{"formula": "NbRb3S4", "sg": "I-43m", "xc": "r²SCAN+D3", "energy of formation [eV/atom]": -1.42}
{"formula": "KF3", "sg": "I4/mcm", "xc": "vdW-DF3-opt2", "energy of formation [eV/atom]": -1.59}
{"formula": "PtK2H6", "sg": "Fm-3m", "xc": "r²SCANh", "energy of formation [eV/atom]": -0.50}
{"formula": "In4As2Se3", "sg": "Imm2", "xc": "r²SCANh", "energy of formation [eV/atom]": -0.58}
{"formula": "trigonal LiNaSO4", "xc": "r²SCAN", "energy of formation [eV/atom]": -2.01}
{"formula": "Lu2AsO4(N3)", "sg": "P-1", "xc": "r²SCAN+rVV10", "energy of formation [eV/atom]": -2.07}
{"formula": "Bi2Li2SiTe5", "sg": "P1", "xc": "r²SCAN+D4", "energy of formation [eV/atom]": -0.40}
{"formula": "Co8S9Cl60", "sg": "C2", "xc": "r²SCAN", "energy of formation [eV/atom]": -0.47}